r2SCAN on HSE06 geometries run on diamond-cubic germanium (space group Fd3̄m), substitutional Ru, at the measured lattice, charge -1, spin 1/2, about C3v symmetry, nucleus: Ge with 4 Ge at 2.44 to 2.45 Å, 8.08 Å from the atom with the most spin, mean of 3 alike (remark: sensitive to the k-mesh; the isotropic part lacks core polarization) finished: isotropic component of the germanium-73 hyperfine tensor = -10.6 MHz, ⁷³Ge axial hyperfine parameter b (defined by A∥ = a + 2b) = -0.28 MHz